Calculations on a Ga atom (neighbours O at 1.91, 1.92, 1.99 and 2.16 Å; nearest metal Ga at 2.98 Å; 2.01 Å from the defect) with the most spin in its sphere at an O vacancy holding one H (charge 0; as H on metal; the missing O was bonded to 3 Ga; nearest metals Ga at 1.9 Å, Ga at 2.0 Å, Ga at 2.4 Å, Ga at 3.4 Å and Ga at 3.6 Å) in amorphous Ga2O3 with DFT-r2SCAN (remark: not checked against measurements; a learned potential made the glass; it may ionize in a larger cell; this method's Ga and In couplings were 30 to 70% too small in two measured radicals; the isotropic part lacks core polarization; this form is never the stable one in HSE06) yield a ⁶⁹Ga isotropic hyperfine coupling constant of 4222 MHz, a principal value of A(⁶⁹Ga) with the smallest magnitude of 4176 MHz, a ⁶⁹Ga HFC tensor principal value of intermediate magnitude of 4178 MHz and a ⁶⁹Ga HFC tensor principal value of greatest magnitude of 4312 MHz.
Calculations on an H atom (neighbours Zn at 1.70 Å (which has 3 O), Zn at 1.86 Å (4 O); nearest O at 2.51 and 2.54 Å; H at 2.27 Å) with the most spin in its sphere at an O vacancy holding two H (charge +1; as two H on metals; the missing O was bonded to 1 Ga and 2 Zn; nearest metals Ga at 1.9 Å, Zn at 2.0 Å, Zn at 2.2 Å, Zn at 3.2 Å and Ga at 3.3 Å) in amorphous mixed oxide of indium, gallium and zinc in the atomic proportions 1:1:2 with HSE06 on r2SCAN geometries (remark: a learned potential made the glass; the structure isn't a minimum in HSE06; this form is never the stable one in HSE06) yield a ¹H a_iso of 842 MHz, a ¹H A-tensor principal value (smallest by absolute value) of 839 MHz, a principal ¹H hyperfine coupling constant of intermediate magnitude of 840 MHz and a largest-magnitude principal value of the ¹H hyperfine tensor of 846 MHz.
With PBEsol on r2SCAN+rVV10 geometries, we obtain for the 12-formula-unit anatase TiO2 cell containing 1 Zn_Ti and 1 oxygen vacancy (V_O) (lowest arrangement found, stress-free, space group Cm, the ideal anatase cell's axes a ≤ b) (remark: this method missed its lab check) an a-axis high-frequency permittivity ε∞ of 6.38, an ε∞ (E ∥ b) of 5.90 and an ε^∞_cc of 5.90.
Calculations on aqueous Ga-Sb scission with HCl as the etching species (Ga(OH)2(H2O)-SbH2 cluster for GaSb) (3 further explicit waters, etchant at 1 mol/L, its parts already together, a path on which the metal first binds the new group) with LC-ωPBE-D3(BJ)/SMD//B3LYP-D4 (remark: this method missed its lab check; the metal has fewer neighbors than in many solids, so may react far more easily than its film; the metal may hold too few waters; ωB97M-V's barriers on metals are below measured ones) yield an activation free energy at 25 °C (largest rise from the reactants or any earlier minimum) of 85.4 kJ/mol and a log10 of the per-bond transition state theory rate in s⁻¹ at 25 °C with 1 M preformed etchant complex of -2.2.
With ωB97M(2)//PBE0-D3(BJ), we obtain for the gas-phase reaction Ni(EtCp)2 + HF → Ni(EtCp)F + EtCpH (remark: not checked against measurements) a molar enthalpy of reaction, Δ_rH_m, at 298 K of 93.3 kJ/mol.
Calculations on C on the As site in ZB indium(III) arsenide (charge -1, no free-carrier scattering, 1e20 defects/cm³) with PBEsol (partly with r2SCAN force constants) + T-matrix and Boltzmann transport (remark: the same calculation in r2SCAN missed its lab check on dopants that give free carriers; the defect's scattering is probably a little low; the host's gap nearly or wholly closes in this functional) yield a phonon thermal conductivity degradation (T = 300 K) of 26 % and an increase in thermal resistivity at room temperature of 17 m K/kW.
Calculations on an O atom (bonded to 1 In and 3 Zn; 3.34 Å from the defect) at interstitial H (charge -1; as H on metal; nearest metals In at 1.9 Å, Zn at 1.9 Å, Zn at 3.0 Å, In at 3.1 Å and In at 3.3 Å) in amorphous mixed oxide of indium, gallium and zinc in the atomic proportions 5:1:6 with HSE06 on r2SCAN geometries (remark: such values missed their lab check; a learned potential made the glass; usually not the lowest form at this charge) yield an electric quadrupole coupling constant C_Q of the O-17 nucleus of 3.24 MHz.
Calculations on the reaction N-H* + AlMe2Cl → N-AlMeCl* + CH4 (first ligand exchange) on β-Si3N4(0001), surface coverage 6.0 NH2 nm⁻² and 6.0 NH nm⁻² (1.50 nm² cell) with transition-state theory on r2SCAN+rVV10 (remark: this method missed its lab check on barriers) yield a lg(r/s⁻¹) per free surface site, gas → TS, 1 Torr, 400 °C of 2.6, a log10(k/s⁻¹) from the adsorbed state at 100 °C of -4.1, a log10(k/s⁻¹) from the adsorbed state at 200 °C of -0.4, a log10(k/s⁻¹) from the adsorbed state at 300 °C of 1.9 and a log10(k/s⁻¹) from the adsorbed state at 400 °C of 3.6.
With detailed balance with unit sticking on r2SCAN+rVV10//rev-vdW-DF2, we obtain for tetragonal MoSi2(112) slab, Si-terminated, with adsorbed atomic I (remark: the same calculation in rev-vdW-DF2 missed its lab check on binding energies) a base-10 logarithm of the desorption rate constant in s⁻¹ at 200 °C of -15.4, a base-10 logarithm of the desorption rate constant in s⁻¹ at 300 °C of -10.2 and a base-10 logarithm of the desorption rate constant in s⁻¹ at 400 °C of -6.7.
Calculations on tetragonal (P42/nmc) ZrO2 with La on 6.25% of the cation sites and compensating vacancies on 1.56% of the O sites (clamped to the polar phase's (111) plane at -3% biaxial strain, in its own lowest orientation, one quasi-random Zr30La2O63 cell) with r2SCAN+rVV10 (remark: not checked against measurements; the tetragonal cell is distorted, and is tetragonal only on average) yield a short lattice constant of the pseudocubic cell of 5.142 Å, an intermediate-length cell edge in the pseudocubic setting of 5.151 Å and a long-axis lattice parameter of the pseudocubic cell of 5.328 Å.
With RPBE, we obtain for interstitial oxygen at the (011) twin boundary in C54 TiSi2 (one solute atom per 1.13 nm², with a the shortest axis and c the longest) (remark: not checked against measurements) a Rice-Wang change in work of separation per solute atom, solute at its most stable site on either fracture surface (negative if embrittling) of -2.96 eV.
With binary-encounter-Bethe (BEB) theory on Hartree-Fock orbitals with an ωB97M-V threshold, we obtain for gaseous Si(OH)(OtBu) (name: (tert-butoxo)(hydroxo)silicon) (remark: not checked against measurements) a total ionisation cross section σ_ion for 10 eV electrons of 0.179 Å², a total ionisation cross section σ_ion for 12 eV electrons of 0.588 Å², a total ionisation cross section σ_ion for 15 eV electrons of 1.74 Å², a total ionisation cross section σ_ion for 20 eV electrons of 5.09 Å², a total ionisation cross section σ_ion for 30 eV electrons of 10.4 Å² and a total ionisation cross section σ_ion for 50 eV electrons of 15.0 Å².
Calculations on the reaction O-H* + HfCp(NMe2)3 → O-Hf(NMe2)3* + CpH (HfCp(NMe2)3 = (cyclopentadienyl)tris(dimethylamido)hafnium) on amorphous HfO2 with 6.7 OH/nm² (1.19 nm² cell) with HSE06-D3(BJ)//r2SCAN+rVV10 (remark: not checked against measurements; one patch of a glass that a learned potential made; other bonds change too) yield a reaction energy from the separated reactants to the adsorbed products of -0.93 eV, an energy of the separated products relative to the separated reactants of -0.50 eV and a desorption energy of the gaseous by-product of 0.42 eV.
Calculations on the reaction Ru(CO)5(g) + 2 [Al(CH3)2Cl]2(g) → RuAl2(s) + 2 Al(CH3)Cl2(g) + 5 CO(g) + 6 CH3(g) with ωB97M(2) with measured sublimation enthalpies and rev-vdW-DF2's formation energy of the solid (remark: the same calculation in ωB97M-V missed its lab check) yield a ΔH_rxn(298 K) of 13.83 eV.
Calculations on F_i in amorphous InGaZnO4 generated with a cooling rate of 270 K/ps (at a site where it rests at charge -1 as a fluoride ion, with F bonded to Zn at 2.21 Å, In at 2.21 Å, In at 2.28 Å, Fermi level at the conduction band minimum, against ½F2) with DD-PBE0 (remark: a learned potential made the glass; not checked against measurements; one site in one model) yield a formation energy in charge state -1 of -3.63 eV.
Calculations on a Si atom (bonded to 1 H at 1.55 Å, 2 O at 1.71 to 1.73 Å and 2 Si at 2.36 to 2.43 Å; bonded to the added H; 0.3 Å into the Si from the Si/SiO2 interface at the channel's upper face) at interstitial H (charge -1; 0.4 Å into the Si from the Si/SiO2 interface at the channel's upper face) in a stack of HfO2 on Si(001) with an interfacial SiO2 layer with r2SCAN ΔSCF on HSE06 geometries (remark: atoms' shifts narrowly missed their lab check; one small model of the interface; the frozen core made Si's shifts 12% too large in test molecules) yield a Si 2p chemical shift relative to the same atom in the absence of the defect of -1.14 eV.
Calculations on Bi-substituted rutile TiO2 (8-f.u. supercell, 2 Bi_Ti, 1 oxygen vacancy) (lowest arrangement found, stress-free, space group Cm, the ideal rutile cell's axes a ≤ b, single domain at 0 K and fixed strain) with DFT-PBEsol (remark: the same calculation in r2SCAN+rVV10 missed its lab check; the cell is polar, so this may be a frozen ferroelectric's response; undoped rutile TiO2 comes out much too soft) yield a c-axis relative permittivity between −1 and +1 MV/cm of 39.4, a polarization change ΔP from 0 to 1 MV/cm along the stiffer of the ±c directions of 3.38 μC/cm², an energy storage density at 1 MV/cm in the stiffer direction along the c axis of 1.68 J/cm³, a P_ind (1 MV/cm, c axis, softer polarity) of 3.43 μC/cm² and a dielectric energy storage density at 1 MV/cm along the more polarizable of the +c and −c directions of 1.72 J/cm³.
Calculations on an O atom (bonded to 1 Ga and 3 Zn; 3.49 Å from the defect) at interstitial H (charge -1; as H on metal; nearest metals Zn at 1.7 Å, In at 2.0 Å, Ga at 2.9 Å, Zn at 2.9 Å and Zn at 3.2 Å) in amorphous mixed oxide of indium, gallium and zinc in the atomic proportions 3:1:2 with LAK on r2SCAN geometries (remark: such values missed their lab check; a learned potential made the glass; usually not the lowest form at this charge; the sign means little, as η is near 1) yield an electric quadrupole coupling constant C_Q of the O-17 nucleus of -3.17 MHz.
Calculations on monoclinic (P21/c) ZrO2 with Y on 12.5% of the cation sites and Nb on 12.5% of the cation sites (stress-free, one quasi-random Zr24Y4Nb4O64 cell) with r2SCAN+rVV10 yield a mass density of 5.812 g/cm^3 and an effective frequency of the polar lattice vibrations of 334 cm⁻¹.
Calculations on N solute at the CSL-matched Mo(110)‖Ti(0001) interface (one solute atom per 1.05 nm², matched at 15:14 surface cells, rotated by 0.4°, Ti strained by 1.4% and -0.6%) with RPBE (remark: not checked against measurements; an idealized interface, with no sites tried inside the Ti; the partner has distorted) yield an energy change on moving the solute from an interstitial site in bulk Mo to the most stable segregation site of -3.44 eV.
Calculations on N(CH3)2 ligand loss from Al(N(CH3)2)(CH3)* to give Al(CH3)* and N(CH3)2* on aluminum-terminated γ-TiAl(110) with r2SCAN+rVV10//rev-vdW-DF2 (remark: this method puts whole depositions too far uphill; the slab's lower magnetic state isn't used) yield a ΔEr (each adsorbed species calculated separately) of 0.23 eV.
With transition-state theory on r2SCAN+rVV10, we obtain for the reaction Ru(tmm)(CO)3 → C7H5O3Ru* + H* (by C-H scission; Ru(tmm)(CO)3 = tricarbonyl(trimethylenemethane)ruthenium) at a full inhibitor layer of pyridine (bound by pyridine → pyridine*; 2.5 per nm²) on bare Ru(0001) (1.57 nm² cell, gas at 10 Pa) (remark: not checked against measurements; an unconfirmed saddle; the inhibitors move aside, over an unknown barrier; with estimated vibrations) an Arrhenius activation energy of the reaction from the adsorbed state at 250 °C of 1.16 eV, a log10(A / s⁻¹) for the reaction from the adsorbed state at 250 °C of 12.5, a log10 of the forward rate constant from the adsorbed state (s⁻¹) at 250 °C of 1.3, a log10(k_−1/s⁻¹) for the reverse step at 250 °C of 4.0 and a log10 of the reactive sticking coefficient at 250 °C of -10.8.
With r2SCAN-D4//ωB97X-D3(BJ), we obtain for the gas-phase dissociative ionization e⁻ + ZnH(OEt) → Zn(OEt) + H⁺ + 2 e⁻ (remark: not checked against measurements) a reaction threshold energy from thermochemistry at 0 K of 16.98 eV.
Calculations on gaseous IrO2Br2 (name: dibromodioxoiridium) with ωB97M-V without VV10//ωB97X-D3(BJ) (remark: not checked against measurements) yield an orientationally averaged static electronic polarizability of 13.2 Å^3.